First-principles data

With HSE06+D3(BJ), we obtain for Ga at the Te position in ZrTe₂S₆ (No. 12) (1/6 substitution) a theoretical width of the largest electronic gap close to EF of 1.446 eV and a theoretical HOMO-LUMO energy gap ΔEHL of 0.000 eV.
Calculations on the (010) surface of In2PAs (Pmn21) (17.0 Å film) with r2SCAN yield a surface energy per unit area of 0.6 J/m2.
With HSE06, we obtain for the (110) face of Nb₅Mo₄Al (No. 123) (t_film = 4.6 Å) a theoretical energy band gap of 0.0 eV.
With r2SCAN, we obtain for a neutral Nb vacancy in Nb₄ZnSi (No. 124) (supercell size: 24 atoms) a D(E) averaged from about 0.4 eV below to about 0.4 eV above EF of 0.704 states/eV per atom.
Calculations on Se at the Te position (site 1 of 2) in Sc₄SiTe₃ (No. 139) (1/15 substitution) with PBEsol yield a D(E) averaged from about 0.4 eV below to about 0.4 eV above EF of 0.449 states/eV per atom.
With r2SCAN+D4, we obtain for the (010) surface of GaAl2Sb3 (Cc) (19.5 Å film) (remark: doubtful: it includes the strain energy of another functional's geometry) a surface energy per unit area of 0.7 J/m2.
With r2SCAN, we obtain for Au substituting for Mo in beta-MoB (Cmcm) (7.14% Au) a lattice constant a of 3.177 Å, a lattice parameter b of 8.510 Å, a unit cell dimension c of 3.082 Å, a mean distance between the dopant and its 7 nearest neighbours of 2.428 Å and a ΔV/V (per-atom volumes) of 1.130 %.
With r2SCAN, we obtain for the (001) face of Y₃Ag₈ (No. 12) (t_film = 10.9 Å) a vacuum work function of 4.0 eV.
Calculations on neutral C in an interstitial position in Mo₅Cr₃N₈ (No. 25) (supercell size: 32 atoms) with r2SCAN yield a displacement d_max of the most displaced host atom of 0.902 Å.
Calculations on the (112̄0) face of Sr₂CuGa (No. 160) (t_film = 4.3 Å) with WC (remark: doubtful: it includes the strain energy of another functional's geometry) yield a surface energy per unit area of 0.8 J/m2.
With PBEsol, we obtain for Ge2SnSi3C6 (P1) a mean atomic volume of 12 Å^3/atom.
With optPBE-vdW, we obtain for the (101) face of La₂Sc₄Ge₃O₂ (No. 139) (t_film = 12.6 Å) (remark: doubtful: it includes the strain energy of another functional's geometry) a surface energy per unit area of 1.2 J/m2.
With PBEsol, we obtain for a (101̄0) slab of Sr₂CaAg₆ (approximately 7 Å in thickness, {11-20}-oriented in the parent hexagonal frame, cadmium in place of the outermost silver) an average nearest-neighbor distance of 2.925 Å, a separation of the outermost nuclei along the surface normal of 4.998 Å and a nearest-neighbor distance between a substituted site and the rest of the film of 2.814 Å.
Calculations on Pb at the Sn position (next to 2 Ge and 2 Sn) in SnGe₃ (No. 2) (1/8 substitution) with LDA (remark: doubtful: it includes the strain energy of another functional's geometry) yield an energy of substitution of 0.5 eV.
With r2SCAN, we obtain for the (111) surface of NbW (Fd-3m) (18.5 Å film) a vacuum work function of 3.6 eV.
Calculations on MnRuNiAl (No. 216) with rMS-RPBEl yield a D(E) averaged from about 0.4 eV below to about 0.4 eV above EF of 0.596 states/eV per atom, a DOS spin polarization near EF of 81.08 % and a maximum local spin moment of 3.318 μB.